| Compound | Space group | Functional | B_0 [GPa] |
|---|---|---|---|
| SrCuMnSe₃ | P2₁/m | SevenNet-l3i5 (machine-learned potential) | 44 |
| Ti2MoSb | P4/mmm | DFT (PBEsol) | 158 |